Simulation summary

Within transition-state theory on optB88-vdW//r²SCAN+rVV10, the reaction Mo(CO)6 → Mo(CO)6* (between the inhibitors) at a full inhibitor layer of butyl(dimethylamino)dimethylsilane (bound by SiMe2(nBu)(NMe2) → SiC8H20N* + ½ H2; 2.0 per nm²) on bare (110) face of tungsten (1.48 nm² cell, gas at 10 Pa) (remark: not checked against measurements; from a constrained structure, not a true saddle; the inhibitors move aside, over an unknown barrier; the top may be a constrained point on the way into the layer; with estimated vibrations) is found to have an Arrhenius activation energy of the reaction from the adsorbed state at 250 °C of 1.87 eV, a log10 of the forward rate constant from the adsorbed state (s⁻¹) at 250 °C of -7.6, a log10 of the backward rate constant (s⁻¹) at 250 °C of -27.0 and a log10 of the reaction probability per surface collision at 250 °C of -18.1.
Within DFT (r2SCAN), substitutional sulfur in cubic diamond (C) (charge +2) is found to have an isotropic on-site force constant of S of 49.0 eV/Å².
Within harmonic transition-state theory on r²SCAN+rVV10//rev-vdW-DF2, bond scission in CHCHCHCCH* to give CHCHCCH* and CH* on NiSi(010) with a mixed Ni–Si termination (axis convention b < a < c) (remark: the same calculation in rev-vdW-DF2 missed its lab check on barriers) is found to have a log10 k_f(200 °C) in s⁻¹ of -1.1, a log10 k_f(300 °C) in s⁻¹ of 1.3, a log10 k_f(400 °C) in s⁻¹ of 3.1 and a log10 of the reverse rate constant in s⁻¹ at 300 °C, per site at unit coverages of -2.9.
dissociative electron attachment to gas-phase CF₃COOH yielding CF₂C(O)OH⁻ + F (parent molecule: trifluoroacetic acid) was studied in PBE0-D3(BJ)//ωB97X-D3(BJ) (remark: not checked against measurements), where its thermodynamic threshold energy at 0 K equals 3.31 eV.